DFT results

Ga<sub>4</sub>PN<sub>3</sub> in P-43m; PBE+D3(BJ) (remark: doubtful: it includes the strain energy of another functional's geometry); enthalpy of mixing ΔH<sub>mix</sub> from the F-43m end members GaP and GaN 191.5 meV atom⁻¹